DFT results

At the rev-vdW-DF2 level, platinum cluster (n = 6) on a bare GaN(10-10) substrate (lowest form found, unreacted with the surface) (remark: the same calculation in r2SCAN+rVV10 missed its lab check; a larger cell may hold a lower, longer shape) shows a binding energy per atom against isolated adatoms (positive if bound) of 0.86 eV, an energy to detach one atom as an isolated adatom of 1.31 eV, an energy per atom relative to the bulk metal of 1.01 eV, an energy to split into adsorbed clusters of 4 and 2 atoms of 2.03 eV and an energy to split into adsorbed clusters of 3 and 3 atoms of 2.28 eV. At the r2SCAN+rVV10 level, W2 adsorbed on single-layer 1T-HfS2 (lowest form found, unreacted with the surface) (remark: this method missed its lab check; rests on an intact structure that is metastable against reacting with the surface) shows a binding energy per atom against isolated adatoms (positive if bound) of -0.38 eV, an energy to detach one atom as an isolated adatom of -0.76 eV, an energy per atom relative to the bulk metal of 4.39 eV and a binding energy per atom against free atoms (positive if bound) of 3.96 eV. According to DFT-PBEsol, a 3-atom Ni cluster on CH3-terminated Si(111), with one CH3 per top-layer Si atom (lowest form found, unreacted with the surface) (remark: the same calculation in r2SCAN+rVV10 missed its lab check; an atom lies within the surface; may include a change of the surface itself; a cluster fell apart in this method; the flat form isn't level) has a binding energy per atom against isolated adatoms (positive if bound) of 0.17 eV, an energy to detach one atom as an isolated adatom of 1.92 eV, an energy per atom relative to the bulk metal of 0.33 eV and a binding energy per atom against free atoms (positive if bound) of 5.13 eV. According to DFT-PBEsol, a 4-atom Pd cluster on bare TiN(111), ending in Ti (lowest form found, unreacted with the surface) (remark: the same calculation in r2SCAN+rVV10 missed its lab check; includes a change of the slab's own moment; a larger cell may hold a lower, longer shape; the program warned about an electronic state; the slab's magnetism may be an artefact) has a binding energy per atom against isolated adatoms (positive if bound) of 0.18 eV and an energy to detach one atom as an isolated adatom of 0.27 eV. At the r2SCAN+rVV10 level, Cu_4 on one layer of hexagonal BN (h-BN) (lowest form found, unreacted with the surface) (remark: this method missed its lab check) shows a binding energy per atom against isolated adatoms (positive if bound) of 1.44 eV, an energy to detach one atom as an isolated adatom of 2.26 eV, an energy per atom relative to the bulk metal of 2.12 eV, a binding energy per atom against free atoms (positive if bound) of 2.02 eV and an energy to split into adsorbed clusters of 2 and 2 atoms of 1.46 eV. According to RPBE, ruthenium cluster (n = 5) on a bare TaC(100) substrate (lowest form found, unreacted with the surface) (remark: the same calculation in r2SCAN+rVV10 missed its lab check) has a binding energy per atom against isolated adatoms (positive if bound) of 0.70 eV, an energy to detach one atom as an isolated adatom of 1.11 eV, an energy per atom relative to the bulk metal of 1.05 eV, a binding energy per atom against free atoms (positive if bound) of 4.92 eV and an energy to split into adsorbed clusters of 3 and 2 atoms of 1.00 eV. At the DFT-PBEsol level, a 2-atom Ru cluster on Cu(100) (lowest form found, unreacted with the surface) (remark: the same calculation in r2SCAN+rVV10 missed its lab check) shows a binding energy per atom against isolated adatoms (positive if bound) of 0.81 eV, an energy to detach one atom as an isolated adatom of 1.61 eV, an energy per atom relative to the bulk metal of 2.44 eV and a binding energy per atom against free atoms (positive if bound) of 5.33 eV. According to r2SCAN+rVV10, a cluster of 5 Cu atoms on the clean rutile TiO2(110) surface (lowest form found, unreacted with the surface) (remark: this method missed its lab check; depends on the slab's thickness) has a binding energy per atom against isolated adatoms (positive if bound) of 0.80 eV, an energy to detach one atom as an isolated adatom of 1.67 eV, an energy per atom relative to the bulk metal of 1.23 eV, a binding energy per atom against free atoms (positive if bound) of 2.90 eV and an energy to split into adsorbed clusters of 3 and 2 atoms of 1.49 eV. At the DFT-PBEsol level, a 5-atom W cluster on α-cristobalite SiO2(101) at 4.9 F nm⁻² (lowest form found, unreacted with the surface) (remark: the same calculation in r2SCAN+rVV10 missed its lab check; rests on an intact structure that is metastable against reacting with the surface) shows a binding energy per atom against isolated adatoms (positive if bound) of 5.23 eV, an energy per atom relative to the bulk metal of 3.83 eV, a binding energy per atom against free atoms (positive if bound) of 5.31 eV and an energy to split into adsorbed clusters of 3 and 2 atoms of 7.67 eV. According to rev-vdW-DF2, an adsorbed copper cluster of 6 atoms on single-layer WSe2 (lowest form found, unreacted with the surface) (remark: the same calculation in r2SCAN+rVV10 missed its lab check) has a binding energy per atom against isolated adatoms (positive if bound) of 1.22 eV, an energy to detach one atom as an isolated adatom of 2.02 eV, an energy per atom relative to the bulk metal of 1.37 eV, a binding energy per atom against free atoms (positive if bound) of 2.23 eV, an energy to split into adsorbed clusters of 4 and 2 atoms of 2.25 eV and an energy to split into adsorbed clusters of 3 and 3 atoms of 2.76 eV. At the RPBE level, a 6-atom silver nucleus on the clean distorted cubic TaN(100) surface (lowest form found, unreacted with the surface) (remark: the same calculation in r2SCAN+rVV10 missed its lab check; a soft, vacancy-free slab, unlike the real crystal) shows a binding energy per atom against isolated adatoms (positive if bound) of 0.28 eV, an energy per atom relative to the bulk metal of 0.42 eV, a binding energy per atom against free atoms (positive if bound) of 1.60 eV, an energy to split into adsorbed clusters of 4 and 2 atoms of 0.69 eV and an energy to split into adsorbed clusters of 3 and 3 atoms of 0.74 eV. At the DFT-PBEsol level, silver cluster (n = 3) on a bare TiC(100) substrate (lowest form found, unreacted with the surface) (remark: the same calculation in r2SCAN+rVV10 missed its lab check) shows a binding energy per atom against isolated adatoms (positive if bound) of 0.49 eV, an energy to detach one atom as an isolated adatom of 1.00 eV, an energy per atom relative to the bulk metal of 0.78 eV and a binding energy per atom against free atoms (positive if bound) of 2.31 eV.